Calculated properties

transition-state theory with Eckart tunneling on PBE0-D3(BJ)//ωB97X-D3(BJ) predicts that the gas-phase silylation Hf(N(CH3)2)3Cp + SiH4 → Hf(N(CH3)2)2(SiH3)Cp + HN(CH3)2 (remark: not checked against measurements) has a log10 of the rate constant in cm³ molecule⁻¹ s⁻¹ (100 °C, high-pressure limit) of -28.6, a log10 of the rate constant in cm³ molecule⁻¹ s⁻¹ (200 °C, high-pressure limit) of -25.4, a log10 of the rate constant in cm³ molecule⁻¹ s⁻¹ (300 °C, high-pressure limit) of -23.3 and a log10 of the rate constant in cm³ molecule⁻¹ s⁻¹ (400 °C, high-pressure limit) of -21.9.
transition-state theory with Eckart tunneling on r2SCAN-D4//ωB97X-D3(BJ) gives the gas-phase abstraction ReCl5 + CH3 → ReCl4 + CH3Cl (remark: not checked against measurements; strong spin-orbit coupling is left out) a log10 of the rate constant in cm³ molecule⁻¹ s⁻¹ (100 °C, high-pressure limit) of -11.1, a log10 of the rate constant in cm³ molecule⁻¹ s⁻¹ (200 °C, high-pressure limit) of -11.3, a log10 of the rate constant in cm³ molecule⁻¹ s⁻¹ (300 °C, high-pressure limit) of -11.4 and a log10 of the rate constant in cm³ molecule⁻¹ s⁻¹ (400 °C, high-pressure limit) of -11.4.